Simulation summary

Calculations on the (112̄0) face of Ag2 Ga1 Sn1 in P6̄m2 (9.7 Å thick film) with GGA-PBE yield a surface energy γ of 0.3 J/m².